Simulation summary

DFT-LDA predicts that B substituting for Ga (site 4 of 6) in Ga6N3P2As in Pm (1 in 12) (remark: doubtful: it includes the strain energy of another functional's geometry) has a substitution energy of 0.47 eV.

hybrid DFT (HSE06) gives Li_Pd in PdPt5 in P4/mmm (1/4 substitution) a substitution energy of -1.60 eV.

DFT (r2SCAN) predicts that W_Ti in Cu2TiHfGe4 in P4mm (1/4 substitution) has a substitution energy of 1.72 eV.

MACE-MPA-0+D3(BJ) (machine-learned potential) gives Zr_Hf in Rh3HfB in Pm-3m (1/7 substitution) a substitution energy of 0.21 eV.

TM predicts that Bi_Pb (site 2 of 7) in Pb7S3Se3Te in P1 (1/14 substitution) (remark: doubtful: it includes the strain energy of another functional's geometry) has a substitution energy of 0.84 eV.

vdW-DF2 predicts that Sn_Bi in Sc2PBi in P6_3/mmc (1/8 substitution) (remark: doubtful: it includes the strain energy of another functional's geometry) has a substitution energy of 0.36 eV.

DFT (PBEsol) gives Cd_Mg in GaRhMg in P31m (1/9 substitution) a substitution energy of 0.59 eV.

rev-vdW-DF2 predicts that Pb_Sn in SnCaSr2Te4 in P2/m (1/4 substitution) (remark: doubtful: it includes the strain energy of another functional's geometry) has a substitution energy of -0.26 eV.

SevenNet-l3i5 (machine-learned potential) gives Zn_Hg (next to 2 Se and 2 Te) in Hg2Cd3Se4Te in P1 (1/6 substitution) a substitution energy of -0.83 eV.

DFT (PBEsol) predicts that Cd_Al (site 1 of 3) in Al6CuPt in Pmmm (1/24 substitution) (remark: doubtful) has a substitution energy of 0.67 eV.

DFT (r2SCAN) predicts that Ru_Co in Co2CaSiP in I4mm (1/10 substitution) has a substitution energy of -0.47 eV.

hybrid DFT (HSE06) predicts that Pb_Al in Al2La3O7 in I4/mmm (1/8 substitution) has a substitution energy of 7.30 eV.

BEEF-vdW predicts that F_O (site 2 of 8) in ZrHf3O8 in Pm (1/16 substitution) (remark: doubtful: it includes the strain energy of another functional's geometry) has a substitution energy of 1.08 eV.

MS1 predicts that Cl_Te (next to 1 As and 2 Sb) in SbAsTe3 in Pnma (1/24 substitution) (remark: doubtful: it includes the strain energy of another functional's geometry) has a substitution energy of -0.30 eV.

hybrid DFT (HSE06) gives Zr substituting for Cu in LaCuO3 in R-3c (1 in 8) (remark: doubtful: a missing or small moment may come from starting with too little spin, or none) a substitution energy of -10.86 eV.

DFT (r2SCAN) predicts that Hf_Nb (site 1 of 2) in RhNb in P2/m (1/12 substitution) (remark: doubtful: the cells may differ in a second way, such as a distortion that only some of them made, so their differences needn't come from the stated change) has a substitution energy of -0.84 eV.

DFT (r2SCAN) predicts that Sn substituting for Pd in δ-Pd2Al3 in P-3m1 (1 in 18) has a substitution energy of 3.12 eV.

SCAN+rVV10 gives As_Si in Co2CaSiGe in I4mm (1/5 substitution) (remark: doubtful: it includes the strain energy of another functional's geometry) a substitution energy of -0.24 eV.

r2SCAN+SOC gives Au substituting for As in Cu3AsS4 in P-43m (1 in 4) a substitution energy of 0.73 eV.

hybrid DFT (HSE06) gives Ge substituting for Ta (next to 3 N and 3 O) in TaNO in C2/m (1 in 12) a substitution energy of 6.39 eV.

WC gives Sc_Ba in double perovskite TaInBa2O6 (1/8 substitution) (remark: doubtful: it includes the strain energy of another functional's geometry) a substitution energy of 2.80 eV.

hybrid DFT (HSE06) gives Se_P (site 3 of 7) in Al2GaIn4P7 in Imm2 (1/14 substitution) (remark: doubtful: it includes the strain energy of another functional's geometry) a substitution energy of 0.66 eV.

SevenNet-l3i5 (machine-learned potential) gives As_Pb in Pb2Pt in I4/mcm (1/16 substitution) a substitution energy of 0.29 eV.

DFT (PBEsol) predicts that As_S in Be2SSe in P-4m2 (1/16 substitution) has a substitution energy of 3.24 eV.

DFT (PBEsol) predicts that Zr_Mo in AlB2-type MoB2 (1/18 substitution) has a substitution energy of -2.07 eV.

MACE-MPA-0 (machine-learned potential) predicts that Sn_V in Mo6VTi in P4/mmm (1/4 substitution) has a substitution energy of 1.22 eV.

r2SCAN+SOC predicts that Au_Rh in RhMnNb6 in Pm-3 (1/4 substitution) has a substitution energy of 0.49 eV.

PET-MAD-S 1.6 (machine-learned potential) gives As substituting for Si in Ta2RuSi2 in C2/m (1 in 12) a substitution energy of 1.07 eV.

DFT (r2SCAN) predicts that Ag_Zn (site 5 of 5) in Zn5CdS2Se4 in P1 (1/10 substitution) has a substitution energy of 2.16 eV.

hybrid DFT (HSE06) predicts that As_Sn in SnAuNiSb in P3m1 (1/9 substitution) has a substitution energy of 0.46 eV.

r2SCAN+SOC predicts that Se_S (site 7 of 7) in W4S7Te in Pm (1/28 substitution) (remark: doubtful: it includes the strain energy of another functional's geometry) has a substitution energy of 0.45 eV.

PET-MAD-S 1.6+D3(BJ) (machine-learned potential) gives Mg substituting for Al (site 1 of 2) in defect chalcopyrite CdAl2Se4 in I-4 (1 in 10) a substitution energy of 0.21 eV.